Computed values

1. Ir(C2H4) adsorbate on Ir(111): RPBE//rev-vdW-DF2 (remark: the same calculation in rev-vdW-DF2 missed its lab check) formation energy relative to Ir(s), CH4(g) and H2(g) 2.49 eV
2. CH2 adsorbate on Rh(211): RPBE//rev-vdW-DF2 (remark: the same calculation in rev-vdW-DF2 missed its lab check) E_form using CH4 gas and H2 gas as references 0.89 eV